Task: estimate the r2SCAN meta-GGA result for a neutral silicon vacancy (V_{Si}) in a sheet of SiP (simulation box of 64 atoms).
Answer: height between the outermost atoms 4.375 Å, mean outward shift of the defect site's first shell of neighbours -0.610 Å and largest shift of a host atom 1.135 Å

Q: What does r2SCAN meta-GGA give for Sr substituting for Mg (4-fold site) in Mg3BN3 [P4/mmm] (1 in 12)?
A: The substitution energy is 2.14 eV.

Q: What does r2SCAN+SOC give for a neutral molybdenum interstitial (Mo_{i}) in Zr4MoIn3 [P4/mmm] (simulation box of 32 atoms)?
A: The density of states within about 0.4 eV of the Fermi level is 0.560 states/eV per atom.

Task: estimate the r2SCAN meta-GGA result for a neutral carbon vacancy (Vac_{C}) (next to 6 V) in VNbCSn [P-3m1] (simulation box of 32 atoms).
Answer: density of states within about 0.4 eV of the Fermi level 0.541 states/eV per atom

Task: estimate the r2SCAN+SOC result for substitutional silver on the aluminum site (Ag_{Al}) in tetragonal Pt3Al [P4/mbm] (1-in-8 replacement).
Answer: density of states within about 0.4 eV of the Fermi level 0.596 states/eV per atom

Q: What does r2SCAN meta-GGA give for the (100) facet of Sr3Cu2Ga7 [C2/m] (4.6 Å slab)?
A: The work function is 3.19 eV.

Q: What does BEEF-vdW give for F substituting for N (site 1 of 2) in Zr3CN2 [P-6m2] (1 in 12) (remark: doubtful: the average over energy may be far from the value at the Fermi level itself, and can even change the other way)?
A: The density of states within about 0.4 eV of the Fermi level is 0.279 states/eV per atom.

Task: estimate the DSH result for substitutional tin on the indium site (Sn_{In}) in InAl2NP2 [Imm2] (1-in-5 replacement) (remark: doubtful: the moment doesn't fit the electron count, so bands are partly filled on this k-mesh).
Answer: calculated widest gap near the Fermi level 0.736 eV, calculated gap between filled and empty levels 0.000 eV, net spin moment of the cell 0.750 μB and largest spin moment on one atom 0.116 μB

Task: estimate the PET-MAD-S 1.6 (machine-learned potential) result for KNaTc2Cl12 [R-3m].
Answer: formation energy -1.08 eV/atom

Q: What does MACE-MPA-0 (machine-learned potential) give for Heusler ZrPd2Sn?
A: The volume is 18.2 Å³/atom.

Task: estimate the optB88-vdW result for the (110) surface of Ti3Se4 [C2/m] (10.0 Å film) (remark: doubtful: it includes the strain energy of another functional's geometry).
Answer: surface energy 0.89 J/m2

Q: What does r2SCAN+SOC give for a neutral zinc vacancy (V_{Zn}) in MgTi2Pd4Zn [R-3m] (supercell size: 32 atoms, reference: pure elements)?
A: The formation energy is 1.96 eV.